{"formula": "3C-SiC", "case": "Ag dopant on a Si site, 3C polytype, charge -1, spin 1, about C3v symmetry, nucleus: Si with 4 C at 1.82 to 1.89 Å, 1.82 Å from the atom with the most spin, mean of 3 alike", "xc": "PBEsol on HSE06 geometries", "remark": "the isotropic part lacks core polarization", "A_iso(²⁹Si) [MHz]": 6.58, "axial component b of the ²⁹Si hyperfine tensor (A∥ = a + 2b) [MHz]": 0.10}
{"formula": "Si", "case": "Ge-Au pair (Ge(Si)–Au(Si)), charge +1, spin 1, about Cs symmetry, nucleus: Si with 4 Si at 2.34 to 2.36 Å, 3.88 Å from the atom with the most spin, mean of 2 alike", "xc": "PBEsol on HSE06 geometries", "remark": "the ground state is unsure; the isotropic part lacks core polarization", "A_iso(²⁹Si) [MHz]": -5.22, "axial component b of the ²⁹Si hyperfine tensor (A∥ = a + 2b) [MHz]": -1.93}